Relaxed structures from a DFT study of N on O's site in a stack of amorphous HfO2 and amorphous SiO2 between TiN(001) electrodes with 1.7 more O per nm²

They can include metastable forms and reference structures, such as a clean host or a free molecule. Learned potentials proposed many of the starting structures, and made any amorphous part.

A periodic cell (Hf35N66O121Si24Ti65), relaxed in r2SCAN:
311
Lattice="10.79 0 0 0 10.79 0 -0.2897 2.055 31.5144" pbc="T T T"
N 6.389 0.332 0.037
N 3.936 1.984 0.036
N 5.542 4.458 0.009
N 0.573 7.763 0
N 8.867 9.449 0.026
N 2.253 10.267 0.028
N 8.064 2.77 0.098
Ti 3.491 4.058 0.128
N 9.708 5.311 0.059
Ti 1.008 5.735 0.123
Ti 5.124 6.534 0.128
N 7.197 6.919 0.056
Ti 2.652 8.181 0.13
N 4.694 8.591 0.054
Ti 4.317 10.663 0.062
Ti 5.966 2.37 0.152
Ti 6.42 0.306 2.135
N 8.479 0.729 2.092
Ti 10.552 1.144 2.064
N 1.816 1.559 2.071
Ti 3.864 1.952 2.119
N 5.982 2.382 2.115
Ti 8.114 2.79 2.106
N 10.133 3.219 2.076
Ti 1.379 3.581 2.114
N 3.481 4.045 2.108
Ti 5.6 4.468 2.147
N 7.636 4.867 2.092
Ti 9.673 5.288 2.107
N 0.982 5.708 2.095
Ti 3.058 6.12 2.113
N 5.148 6.541 2.107
Ti 7.253 6.965 2.11
N 9.29 7.374 2.081
Ti 0.522 7.812 2.124
N 2.639 8.207 2.102
Ti 4.751 8.631 2.14
N 6.815 9.029 2.08
Ti 8.878 9.454 2.098
N 0.156 9.87 2.062
Ti 2.211 10.319 2.105
N 4.317 10.689 2.104
N 6.398 0.312 4.232
N 10.541 1.153 4.216
N 3.887 1.978 4.24
Ti 5.977 2.383 4.21
N 8.052 2.803 4.234
N 1.397 3.635 4.219
Ti 3.468 4.054 4.211
N 5.56 4.467 4.228
N 9.702 5.298 4.218
Ti 0.993 5.723 4.196
N 3.063 6.132 4.235
Ti 5.135 6.545 4.208
N 7.224 6.955 4.229
N 0.573 7.798 4.214
Ti 2.646 8.205 4.217
N 4.737 8.62 4.23
Ti 6.82 9.041 4.218
N 8.881 9.45 4.21
Ti 0.159 9.872 4.23
N 2.232 10.289 4.234
Ti 4.312 10.7 4.227
Ti 8.468 0.739 4.281
Ti 1.822 1.563 4.278
Ti 10.116 3.217 4.265
Ti 7.641 4.873 4.26
Ti 9.292 7.37 4.256
Ti 10.54 1.142 6.348
N 5.965 2.39 6.332
Ti 1.372 3.652 6.337
N 3.464 4.065 6.316
Ti 5.551 4.478 6.307
Ti 9.699 5.307 6.315
N 0.983 5.729 6.338
N 5.147 6.55 6.315
Ti 0.573 7.806 6.309
N 2.659 8.218 6.332
Ti 4.753 8.622 6.316
Ti 8.887 9.447 6.321
Ti 6.4 11.088 6.329
N 8.464 0.733 6.367
N 1.809 1.573 6.368
Ti 3.885 2 6.391
Ti 8.031 2.812 6.373
N 10.105 3.224 6.378
N 7.627 4.882 6.359
Ti 3.078 6.138 6.378
Ti 7.211 6.959 6.366
N 9.296 7.375 6.368
N 6.819 9.036 6.381
N 0.166 9.872 6.366
Ti 2.233 10.287 6.364
N 4.315 10.699 6.355
Ti 8.458 0.697 8.439
Ti 1.751 1.592 8.424
Ti 5.942 2.401 8.412
Ti 10.11 3.264 8.427
Ti 3.437 4.09 8.367
N 5.526 4.478 8.353
Ti 7.619 4.837 8.445
N 9.707 5.294 8.404
Ti 0.929 5.767 8.428
Ti 5.171 6.566 8.384
N 0.582 7.817 8.418
Ti 2.663 8.247 8.417
N 4.773 8.646 8.387
N 8.906 9.448 8.401
Ti 4.36 10.643 8.368
N 10.535 1.153 8.496
N 3.859 1.986 8.516
N 1.35 3.683 8.457
N 3.074 6.153 8.509
N 7.233 6.955 8.524
Ti 9.343 7.379 8.464
Ti 6.837 9.1 8.548
Ti 0.158 9.832 8.454
N 6.38 11.099 8.452
N 8.024 2.794 8.585
N 2.266 10.3 8.587
O 5.838 2.517 10.425
O 2.882 8.171 10.427
O 8.569 0.729 10.495
O 7.577 4.82 10.481
O 1.034 5.933 10.543
O 5.199 6.536 10.488
O 9.235 7.198 10.507
O 0.285 9.997 10.506
O 1.682 1.89 10.601
O 3.099 4.096 10.565
O 7.134 8.958 10.556
Hf 3.838 2.164 10.687
O 10.072 3.038 10.683
Hf 3.266 6.203 10.681
Hf 7.192 6.842 10.744
Hf 7.763 2.79 10.921
Hf 10.619 1.046 11.229
Hf 2.166 9.858 11.232
O 3.956 10.906 11.182
Hf 0.955 4.043 11.329
Hf 10.509 7.178 12.008
Hf 7.883 10.169 12.027
O 6.83 1.158 12.43
O 10.372 5.172 12.501
O 1.437 8.284 12.453
O 2.714 5.695 12.608
O 4.038 2.275 12.676
O 9.362 8.87 12.71
O 1.349 11.151 12.693
O 9.415 1.029 12.799
O 7.954 3.482 12.809
O 7.155 6.766 12.818
O 6.076 9.527 12.893
O 5.087 4.601 13.076
Hf 4.934 11.234 13.169
O 1.319 3.463 13.274
Hf 6.84 4.918 13.745
Hf 3.352 3.957 13.824
Hf 2.36 7.24 13.91
Hf 8.013 1.746 14.103
O 10.524 7.042 14.131
O 4.203 7.827 14.117
O 3.466 10.287 14.212
Hf 6.231 8.038 14.279
Hf 10.641 4.793 14.494
O 8.096 10.363 14.484
Hf 1.9 11.509 14.696
Hf 9.703 8.98 14.76
O 5.897 11.734 14.899
O 3.356 2.146 14.971
O 9.633 3.02 14.983
O 1.758 5.546 15.002
O 6.761 3.301 15.092
O 6.063 6.206 15.185
O 0.059 10.646 15.162
O 8.545 5.268 15.385
O 8.036 7.999 15.427
O 1.758 8.41 15.454
O 4.173 4.339 15.673
O 5.639 9.188 15.911
Hf 5.023 2.442 16.102
O 8.183 1.502 16.211
Hf 3.629 9.075 16.151
O 1.169 1.953 16.32
O 3.454 6.98 16.536
Hf 8.248 3.599 16.608
Hf 7.026 10.562 16.587
O 2.815 10.808 16.646
O -0.1 5.322 16.71
O 10.298 7.936 16.702
Hf 10.165 11.837 16.719
Hf 5.048 5.705 16.839
Hf 1.374 6.791 16.819
Hf 8.645 6.721 16.914
O 9.014 10.09 17.155
O 5.942 1.234 17.452
O 6.217 3.936 17.451
O 9.775 2.782 17.723
O 6.708 6.918 17.654
Hf 2.218 1.505 18.036
O 3.941 2.567 17.958
O 8.622 4.965 18.187
O 0.43 10.978 18.231
O 1.417 8.334 18.273
O 4.04 8.964 18.389
Hf 10.28 9.143 18.496
O 6.766 9.653 18.473
Hf 0.037 4.253 18.569
O 1.638 5.648 18.561
O 4.453 6.188 18.702
O 9.108 7.39 19.003
Hf 5.861 2.716 19.087
O 1.376 2.976 19.079
Hf 5.653 7.913 19.076
O 7.574 1.738 19.349
Hf 2.529 9.033 19.773
O 2.676 11.186 19.856
Hf 2.983 5.566 20.039
Hf 8.345 5.813 20.102
O 9.113 10.095 20.146
Hf 7.184 10.811 20.131
O 5.198 11.832 20.07
O 7.061 4.059 20.431
O 4.564 4.236 20.414
O 10.117 4.637 20.515
O 6.315 6.398 20.465
O 0.549 9.093 20.503
O 3.2 7.429 20.65
O 6.125 8.961 20.779
Si 3.861 11.555 20.915
Si 5.867 4.945 21.102
Si 10.168 9.815 21.364
O 1.704 4.994 21.479
O 4.025 10.091 21.657
O 3.649 2.007 21.923
Si 0.284 4.393 21.907
O 8.416 6.187 22.009
O -0.086 11.154 22.029
Si 5.585 9.636 22.14
O 0.401 2.834 22.328
N 6.618 10.961 22.282
O 9.414 8.886 22.434
O 5.703 4.99 22.704
Si 0.486 12.219 23.092
O 10.356 5.066 23.194
O 6.606 2.679 23.413
O 5.589 8.636 23.389
Si 3.405 1.775 23.536
Si 8.919 5.776 23.475
O 1.997 11.788 23.493
Si 6.315 11.893 23.669
O 0.685 8.282 23.838
Si 9.859 8.469 23.94
Si 6.39 4.184 23.957
O 4.698 11.74 24.052
O 7.838 4.844 24.243
O 3.175 9.124 24.212
O 9.134 7.106 24.368
O 3.226 3.094 24.455
O 10.466 12.069 24.483
Si 4.6 8.485 24.633
Si 1.77 8.786 24.927
O 4.345 6.923 24.951
O 9.548 9.649 24.991
O 7.102 11.416 24.988
O 5.424 4.19 25.269
Si 10.545 10.815 25.532
O 1.222 10.125 25.619
Si 3.899 3.841 25.74
O 2.01 7.599 26.01
O 5.14 9.114 26.018
O 3.005 5.136 26.135
Si 3.334 6.689 26.214
Si 7.116 11.545 26.604
O 7.806 2.184 26.947
O 10.215 11.321 26.997
O 3.832 3.043 27.137
O 7.836 10.19 27.136
O 5.585 11.651 27.155
O 8.187 4.808 27.57
O 4.074 7.256 27.561
O 8.662 7.502 27.612
Si 4.933 8.65 27.575
O 1.683 12.473 27.605
O 10.142 3.013 27.773
Si 8.539 3.252 27.93
Si 0.107 12.388 28.009
Si 7.92 8.895 28.119
Si 2.848 2.539 28.335
O 6.345 8.479 28.292
O 4.168 9.837 28.402
Si 8.528 6.115 28.506
Si 4.994 11.253 28.608
O 3.912 12.366 29.201
O 8.085 2.929 29.45
O 2.127 3.534 29.368
O 9.802 5.649 29.419
O 8.719 9.322 29.456
O -0.065 11.87 29.506
O 7.346 6.482 29.559
O 6.251 11.11 29.574
Ti 1.632 3.617 31.22
Ti 9.902 5.303 31.242
Ti 8.152 2.81 31.261
Ti 7.299 6.883 31.348
Ti 8.968 9.394 31.263
Ti -0.125 11.897 31.336
Ti 6.515 11.105 31.42
N 10.28 3.232 31.494
N 1.142 5.681 31.483
N 2.776 8.177 31.48

A periodic cell (Hf35N66O121Si24Ti65), relaxed in HSE06:
311
Lattice="10.79 0 0 0 10.79 0 -0.2897 2.055 31.5144" pbc="T T T"
N 10.561 1.177 0.025
N 1.432 3.612 0.02
N 5.537 4.468 0.046
N 0.565 7.768 0.048
N 6.376 0.328 0.064
N 3.917 1.984 0.057
N 8.058 2.786 0.132
N 9.7 5.322 0.106
N 7.196 6.901 0.118
N 4.676 8.591 0.099
N 8.866 9.453 0.057
N 2.257 10.286 0.084
Ti 4.322 10.653 0.112
Ti 5.953 2.345 0.201
Ti 3.473 4.079 0.17
Ti 1.036 5.75 0.173
Ti 5.067 6.544 0.172
Ti 2.637 8.164 0.174
N 8.466 0.735 2.117
Ti 10.56 1.134 2.103
N 1.81 1.565 2.098
Ti 3.851 1.96 2.133
N 5.976 2.387 2.142
Ti 8.116 2.79 2.115
N 10.125 3.223 2.084
N 3.475 4.044 2.133
N 7.632 4.858 2.109
Ti 9.631 5.301 2.143
N 0.971 5.708 2.12
Ti 3.06 6.109 2.102
N 5.143 6.543 2.132
Ti 7.242 6.954 2.114
N 9.288 7.38 2.097
N 2.626 8.211 2.12
N 6.806 9.035 2.085
Ti 8.852 9.442 2.147
N 0.145 9.87 2.068
Ti 2.202 10.353 2.139
N 4.317 10.689 2.125
Ti 6.41 0.332 2.164
Ti 1.363 3.548 2.157
Ti 5.622 4.475 2.187
Ti 0.509 7.838 2.173
Ti 4.769 8.626 2.181
N 6.392 0.304 4.238
N 10.531 1.159 4.223
Ti 5.964 2.349 4.188
N 8.046 2.813 4.234
N 1.396 3.634 4.217
Ti 3.461 4.079 4.212
N 5.543 4.47 4.236
N 9.697 5.29 4.215
Ti 1.026 5.748 4.199
N 3.063 6.137 4.25
Ti 5.086 6.563 4.2
N 7.218 6.954 4.23
N 0.556 7.801 4.209
Ti 2.61 8.18 4.239
N 4.725 8.624 4.234
Ti 6.835 9.071 4.213
N 8.879 9.453 4.216
Ti 0.124 9.857 4.224
N 2.225 10.292 4.234
Ti 4.349 10.705 4.241
Ti 8.413 0.768 4.323
Ti 1.846 1.567 4.309
N 3.875 1.982 4.253
Ti 10.11 3.24 4.277
Ti 7.61 4.843 4.287
Ti 9.316 7.335 4.289
Ti 10.56 1.128 6.33
N 5.96 2.389 6.327
Ti 1.347 3.613 6.303
N 3.46 4.069 6.302
Ti 5.574 4.505 6.278
Ti 9.657 5.319 6.275
N 0.978 5.733 6.334
N 5.137 6.551 6.295
Ti 0.581 7.835 6.26
N 2.657 8.22 6.327
Ti 4.761 8.602 6.281
Ti 8.867 9.424 6.291
Ti 2.219 10.335 6.327
N 4.307 10.701 6.345
Ti 6.388 11.089 6.31
N 8.46 0.73 6.356
N 1.804 1.585 6.36
Ti 3.854 2.028 6.405
Ti 8.032 2.823 6.386
N 10.091 3.227 6.378
N 7.622 4.884 6.361
Ti 3.125 6.117 6.405
Ti 7.165 6.948 6.377
N 9.287 7.373 6.373
N 6.814 9.044 6.385
N 0.153 9.868 6.376
Ti 3.441 4.1 8.345
N 5.515 4.484 8.33
Ti 4.394 10.64 8.322
Ti 8.411 0.732 8.395
Ti 1.763 1.582 8.384
Ti 5.924 2.37 8.397
Ti 10.117 3.305 8.39
N 1.347 3.682 8.429
Ti 7.594 4.796 8.414
N 9.699 5.286 8.382
Ti 0.945 5.777 8.389
Ti 5.139 6.59 8.363
Ti 9.376 7.342 8.427
N 0.577 7.829 8.397
Ti 2.613 8.253 8.378
N 4.772 8.651 8.35
N 8.907 9.448 8.371
Ti 0.099 9.816 8.438
N 6.374 11.1 8.443
N 10.542 1.151 8.47
N 3.851 1.981 8.503
N 3.063 6.167 8.491
N 7.227 6.956 8.496
Ti 6.854 9.131 8.548
N 2.264 10.306 8.53
N 8.024 2.799 8.577
O 5.833 2.508 10.396
O 7.564 4.818 10.446
O 2.861 8.185 10.373
O 8.562 0.729 10.457
O 3.092 4.106 10.543
O 1.03 5.933 10.513
O 5.191 6.558 10.465
O 9.233 7.197 10.468
O 7.133 8.964 10.51
O 0.294 9.997 10.456
O 1.673 1.894 10.572
O 10.072 3.046 10.648
Hf 3.259 6.215 10.645
Hf 3.826 2.17 10.661
Hf 7.183 6.832 10.697
Hf 7.755 2.792 10.889
Hf 10.606 1.05 11.165
Hf 2.164 9.867 11.216
O 3.948 10.912 11.17
Hf 0.954 4.046 11.3
Hf 10.507 7.178 11.973
Hf 7.886 10.176 12.002
O 6.832 1.153 12.409
O 1.442 8.281 12.418
O 10.377 5.182 12.476
O 2.749 5.719 12.589
O 9.406 1.022 12.745
O 4.038 2.276 12.651
O 9.358 8.862 12.681
O 1.338 11.149 12.662
O 7.946 3.479 12.78
O 7.141 6.763 12.788
O 6.085 9.527 12.871
O 5.101 4.59 13.067
Hf 4.942 11.241 13.148
O 1.331 3.494 13.244
Hf 6.849 4.92 13.728
Hf 3.364 3.96 13.8
Hf 2.354 7.247 13.888
Hf 8.027 1.748 14.074
O 10.549 7.052 14.098
O 4.198 7.845 14.141
O 3.469 10.292 14.181
Hf 6.234 8.036 14.259
Hf 10.652 4.806 14.471
O 8.111 10.367 14.457
Hf 9.705 8.979 14.728
Hf 1.907 11.503 14.677
O 3.361 2.15 14.947
O 9.638 3.036 14.949
O 5.905 11.741 14.88
O 1.766 5.561 14.979
O 6.78 3.301 15.075
O 0.064 10.639 15.145
O 6.074 6.207 15.171
O 8.561 5.277 15.37
O 8.044 8.002 15.401
O 1.772 8.403 15.448
O 4.189 4.336 15.657
O 5.658 9.194 15.894
Hf 5.032 2.446 16.085
Hf 3.647 9.064 16.121
O 8.206 1.499 16.177
O 1.178 1.929 16.302
O 3.462 6.98 16.541
Hf 8.265 3.597 16.576
Hf 7.038 10.568 16.576
O 2.831 10.801 16.614
O -0.078 5.314 16.69
O 10.296 7.935 16.688
Hf 10.179 11.825 16.709
Hf 5.057 5.706 16.828
Hf 1.383 6.793 16.81
Hf 8.643 6.726 16.9
O 9.017 10.095 17.157
O 5.974 1.249 17.436
O 6.226 3.933 17.434
O 6.708 6.923 17.642
O 9.78 2.778 17.695
O 3.957 2.546 17.938
Hf 2.233 1.483 18.016
O 8.64 4.967 18.163
O 0.444 10.961 18.215
O 1.406 8.321 18.275
O 4.041 8.956 18.383
Hf 0.049 4.244 18.546
Hf 10.277 9.136 18.495
O 6.767 9.659 18.476
O 1.645 5.638 18.551
O 4.466 6.182 18.697
O 1.384 2.961 19.035
O 9.107 7.385 18.985
Hf 5.871 2.705 19.07
Hf 5.656 7.916 19.071
O 7.572 1.728 19.369
Hf 2.529 9.029 19.759
O 2.696 11.181 19.848
Hf 2.989 5.566 20.03
Hf 8.353 5.802 20.086
Hf 7.183 10.804 20.145
O 5.204 11.835 20.08
O 9.118 10.094 20.159
O 7.064 4.067 20.407
O 4.571 4.245 20.413
O 10.126 4.63 20.497
O 6.326 6.4 20.46
O 0.551 9.101 20.494
O 3.192 7.428 20.636
O 6.11 8.967 20.783
Si 3.867 11.552 20.919
Si 5.877 4.946 21.092
Si 10.183 9.823 21.368
O 1.705 4.972 21.461
O 4.023 10.094 21.667
O 3.648 1.998 21.929
Si 0.283 4.39 21.895
O 8.423 6.179 21.991
O -0.06 11.157 22.031
Si 5.577 9.636 22.151
O 0.376 2.837 22.342
N 6.616 10.952 22.304
O 9.446 8.899 22.451
O 5.722 4.969 22.694
Si 0.485 12.224 23.105
O 10.363 5.081 23.176
O 6.623 2.667 23.434
O 5.573 8.633 23.395
Si 3.412 1.781 23.544
Si 8.922 5.779 23.459
O 1.996 11.815 23.515
Si 6.32 11.886 23.694
O 0.688 8.258 23.877
Si 6.402 4.177 23.956
Si 9.868 8.467 23.956
O 4.701 11.746 24.06
O 7.848 4.843 24.23
O 3.169 9.111 24.234
O 9.123 7.108 24.355
O 3.245 3.099 24.463
O 10.466 12.051 24.492
Si 4.597 8.479 24.646
O 4.347 6.92 24.965
Si 1.772 8.77 24.957
O 9.56 9.64 25.013
O 7.098 11.421 25.024
O 5.436 4.188 25.269
O 1.228 10.114 25.639
Si -0.234 10.808 25.552
Si 3.916 3.838 25.752
O 2.022 7.591 26.042
O 5.139 9.108 26.028
O 3.026 5.132 26.155
Si 3.348 6.685 26.233
Si 7.131 11.542 26.641
O 7.816 2.179 26.994
O 10.237 11.322 27.017
O 3.832 3.036 27.148
O 7.859 10.192 27.177
O 5.608 11.639 27.202
O 8.208 4.806 27.63
O 4.093 7.25 27.574
Si 4.946 8.645 27.583
O 1.686 12.469 27.643
O 8.69 7.5 27.67
O 10.143 2.998 27.828
Si 8.544 3.246 27.982
Si 0.114 12.377 28.049
Si 7.934 8.892 28.156
O 6.361 8.47 28.29
Si 2.86 2.53 28.354
O 4.184 9.823 28.419
Si 8.546 6.115 28.562
Si 5.001 11.238 28.643
O 3.917 12.355 29.217
O 2.143 3.522 29.396
O 8.082 2.93 29.498
O 9.804 5.652 29.493
O 8.708 9.315 29.51
O -0.053 11.861 29.55
O 7.352 6.492 29.599
O 6.236 11.091 29.631
Ti 1.674 3.619 31.236
Ti 8.139 2.815 31.3
Ti 9.905 5.302 31.307
Ti 8.987 9.373 31.302
Ti 7.269 6.867 31.372
Ti -0.169 11.902 31.373
N 2.771 8.182 31.463
Ti 6.528 11.151 31.461

A periodic cell (Hf35N65O122Si24Ti65), relaxed in HSE06:
311
Lattice="10.79 0 0 0 10.79 0 -0.2897 2.055 31.5144" pbc="T T T"
N 10.562 1.169 0.029
N 1.429 3.606 0.03
N 5.535 4.462 0.048
N 6.373 0.322 0.067
N 3.913 1.98 0.06
N 8.055 2.782 0.136
N 9.698 5.316 0.112
N 7.19 6.894 0.124
N 0.563 7.76 0.054
N 4.67 8.584 0.095
N 8.863 9.45 0.065
N 2.251 10.28 0.091
Ti 4.319 10.651 0.126
Ti 5.951 2.342 0.206
Ti 3.471 4.07 0.177
Ti 1.033 5.74 0.179
Ti 5.067 6.538 0.182
Ti 2.631 8.156 0.18
N 8.463 0.73 2.12
Ti 10.557 1.131 2.117
N 1.808 1.559 2.104
Ti 3.849 1.947 2.138
N 5.972 2.38 2.148
Ti 8.11 2.783 2.12
N 10.123 3.216 2.086
N 3.472 4.038 2.137
N 7.628 4.852 2.112
N 0.969 5.702 2.125
Ti 3.056 6.108 2.109
N 5.138 6.537 2.136
Ti 7.237 6.949 2.12
N 9.285 7.374 2.098
N 2.622 8.206 2.128
N 6.803 9.03 2.092
N 0.142 9.863 2.074
Ti 2.2 10.342 2.143
N 4.313 10.684 2.135
Ti 6.403 0.326 2.166
Ti 1.361 3.546 2.162
Ti 5.619 4.468 2.191
Ti 9.63 5.289 2.153
Ti 0.509 7.832 2.177
Ti 4.76 8.626 2.183
Ti 8.85 9.438 2.153
N 6.387 0.3 4.241
N 10.53 1.152 4.23
Ti 5.96 2.345 4.195
N 8.043 2.807 4.24
N 1.392 3.625 4.222
Ti 3.456 4.068 4.217
N 5.539 4.465 4.239
N 9.693 5.287 4.218
Ti 1.023 5.737 4.207
Ti 5.081 6.554 4.193
N 7.213 6.947 4.23
N 0.554 7.796 4.212
Ti 2.607 8.176 4.244
N 4.72 8.616 4.239
Ti 6.829 9.063 4.222
N 8.876 9.447 4.217
Ti 0.124 9.858 4.234
N 2.22 10.289 4.243
Ti 4.339 10.701 4.244
Ti 8.411 0.757 4.323
Ti 1.843 1.562 4.319
N 3.87 1.977 4.259
Ti 10.107 3.231 4.279
Ti 7.606 4.844 4.288
N 3.06 6.13 4.255
Ti 9.313 7.336 4.286
Ti 10.548 1.126 6.332
N 5.955 2.385 6.326
Ti 1.345 3.614 6.31
N 3.456 4.064 6.304
Ti 5.567 4.497 6.277
Ti 9.655 5.307 6.27
N 0.976 5.726 6.334
N 5.133 6.547 6.293
Ti 0.58 7.826 6.266
N 2.653 8.214 6.329
Ti 4.748 8.6 6.284
Ti 8.874 9.426 6.289
Ti 2.216 10.321 6.349
N 4.304 10.694 6.347
Ti 6.384 11.081 6.318
N 8.453 0.727 6.357
N 1.801 1.579 6.367
Ti 3.861 2.018 6.414
Ti 8.022 2.821 6.399
N 10.087 3.223 6.38
N 7.617 4.878 6.354
Ti 3.123 6.118 6.409
Ti 7.158 6.94 6.381
N 9.283 7.366 6.368
N 6.81 9.038 6.379
N 0.15 9.864 6.379
Ti 3.44 4.09 8.342
N 5.511 4.481 8.334
Ti 4.398 10.636 8.327
Ti 8.403 0.719 8.39
Ti 1.756 1.581 8.388
Ti 5.919 2.364 8.393
Ti 10.113 3.302 8.387
N 1.343 3.674 8.443
Ti 7.587 4.809 8.399
N 9.694 5.283 8.379
Ti 0.935 5.769 8.38
Ti 5.135 6.58 8.363
Ti 9.373 7.342 8.411
N 0.575 7.822 8.402
Ti 2.615 8.241 8.376
N 4.766 8.641 8.35
N 8.901 9.443 8.371
Ti 0.087 9.807 8.433
N 10.538 1.147 8.486
N 3.844 1.975 8.508
N 3.056 6.158 8.489
N 7.225 6.952 8.493
Ti 6.847 9.116 8.499
N 6.37 11.098 8.451
N 8.021 2.797 8.579
N 2.264 10.299 8.603
O 5.828 2.511 10.415
O 2.878 8.174 10.387
O 8.553 0.734 10.461
O 7.567 4.827 10.454
O 1.023 5.923 10.52
O 5.188 6.546 10.479
O 9.23 7.197 10.461
O 7.126 8.964 10.511
O 0.247 9.984 10.463
O 1.67 1.891 10.588
Hf 3.833 2.168 10.65
O 3.09 4.094 10.556
Hf 3.259 6.201 10.626
O 10.073 3.049 10.652
Hf 7.175 6.842 10.665
Hf 7.756 2.821 10.836
Hf 10.597 1.046 11.139
Hf 2.165 9.876 11.117
O 3.965 10.907 11.181
Hf 0.965 4.03 11.288
Hf 10.509 7.161 11.936
Hf 7.882 10.162 11.958
O 6.832 1.128 12.425
O 1.421 8.29 12.382
O 10.381 5.172 12.476
O 2.746 5.701 12.592
O 4.019 2.261 12.666
O 9.338 8.848 12.676
O 1.366 11.136 12.651
O 9.432 1.002 12.752
O 7.955 3.466 12.768
O 7.138 6.747 12.787
O 6.093 9.514 12.877
O 5.106 4.577 13.081
Hf 4.945 11.228 13.119
O 1.334 3.488 13.266
Hf 6.865 4.904 13.708
Hf 3.373 3.944 13.803
Hf 2.331 7.252 13.835
Hf 8.056 1.756 14.036
O 10.573 7.05 14.088
O 4.184 7.822 14.119
Hf 6.215 7.999 14.22
O 3.481 10.288 14.205
Hf -0.109 4.799 14.449
O 8.131 10.375 14.488
Hf 1.912 11.507 14.625
Hf 9.723 8.965 14.688
O 9.658 3.045 14.944
O 5.915 11.719 14.887
O 3.385 2.132 14.975
O 1.782 5.572 14.985
O 6.787 3.296 15.075
O 0.083 10.621 15.148
O 6.087 6.187 15.18
O 8.567 5.283 15.368
O 8.044 8.023 15.403
O 1.779 8.388 15.434
O 4.19 4.31 15.681
O 5.651 9.166 15.854
Hf 5.062 2.415 16.093
Hf 3.646 9.07 16.08
O 8.223 1.514 16.151
O 1.192 1.93 16.285
Hf 7.059 10.548 16.426
Hf 8.283 3.597 16.561
O 3.481 6.994 16.566
O 2.853 10.79 16.644
O -0.07 5.321 16.691
O 10.293 7.945 16.688
Hf 10.191 11.832 16.689
Hf 5.048 5.702 16.808
Hf 1.395 6.793 16.78
Hf 8.64 6.731 16.881
O 9.01 10.143 17.206
O 6.242 3.923 17.435
O 6.005 1.182 17.453
O 9.804 2.783 17.684
O 6.708 6.893 17.671
Hf 2.243 1.489 17.988
O 4.005 2.521 17.982
O 8.652 4.972 18.167
O 0.469 10.972 18.214
O 1.416 8.332 18.258
O 6.776 9.562 18.346
O 4.072 8.96 18.419
Hf 0.059 4.254 18.532
Hf 10.287 9.143 18.472
O 1.653 5.659 18.551
O 4.481 6.169 18.711
O 1.41 2.981 19.02
O 9.104 7.406 18.991
Hf 5.886 2.749 19.067
Hf 5.647 7.869 19.084
O 7.614 1.8 19.306
Hf 2.524 9.047 19.721
Hf 7.188 10.783 19.802
O 2.763 11.197 19.85
Hf 2.981 5.588 20.033
Hf 8.363 5.818 20.073
O 9.08 10.113 20.142
O 5.317 11.845 20.183
O 7.05 4.111 20.402
O 4.563 4.268 20.437
O 10.131 4.662 20.491
O 6.305 6.452 20.523
O 0.532 9.134 20.482
O 3.201 7.461 20.627
O 6.219 9.112 20.79
Si 3.91 11.583 20.928
Si 5.867 4.976 21.112
Si 10.153 9.847 21.347
O 1.706 5 21.473
O 4.08 10.148 21.718
O 3.686 2.021 21.947
Si 0.279 4.42 21.892
O 8.413 6.172 21.989
O -0.114 11.194 22.003
Si 5.591 9.656 22.162
O 0.36 2.863 22.326
O 9.411 8.933 22.439
O 6.519 10.968 22.524
O 5.719 4.965 22.713
Si 0.451 12.246 23.081
O 10.362 5.101 23.179
O 5.613 8.655 23.395
Si 3.368 1.815 23.549
O 6.598 2.652 23.462
Si 8.916 5.787 23.458
O 1.97 11.831 23.462
O 0.68 8.28 23.833
Si 9.86 8.486 23.937
Si 6.24 11.926 23.855
Si 6.395 4.185 23.978
O 4.636 11.769 24.129
O 7.848 4.838 24.232
O 3.182 9.104 24.179
O 9.112 7.128 24.338
O 3.206 3.126 24.466
O 10.453 12.068 24.476
Si 4.603 8.483 24.636
O 4.36 6.924 24.948
Si 1.777 8.786 24.907
O 9.563 9.657 24.998
O 7.084 11.41 25.087
O 5.419 4.177 25.277
Si -0.227 10.824 25.539
O 1.243 10.138 25.58
Si 3.89 3.847 25.767
O 2.025 7.61 25.993
O 5.122 9.128 26.013
O 3.015 5.153 26.147
Si 3.346 6.703 26.216
Si 7.146 11.543 26.72
O 7.829 2.185 27.013
O 10.254 11.324 27.005
O 3.812 3.043 27.152
O 7.878 10.188 27.207
O 5.61 11.646 27.227
O 8.216 4.807 27.635
O 4.082 7.269 27.553
Si 4.942 8.66 27.578
O 1.692 12.458 27.648
O 8.696 7.494 27.674
O 10.154 2.994 27.831
Si 8.56 3.254 28.009
Si 0.12 12.37 28.064
Si 7.941 8.876 28.183
O 6.359 8.466 28.266
Si 2.849 2.531 28.374
O 4.177 9.83 28.414
Si 8.551 6.112 28.58
Si 4.997 11.239 28.672
O 3.916 12.362 29.226
O 2.13 3.524 29.401
O 8.087 2.928 29.51
O 9.806 5.645 29.502
O 8.707 9.302 29.529
O 7.35 6.498 29.601
O 6.243 11.079 29.635
O -0.058 11.844 29.552
Ti 8.138 2.808 31.324
Ti 1.663 3.616 31.259
Ti 9.898 5.293 31.327
Ti 8.99 9.364 31.331
Ti 7.267 6.865 31.386
Ti -0.174 11.902 31.389
N 2.768 8.174 31.468
Ti 6.527 11.146 31.481
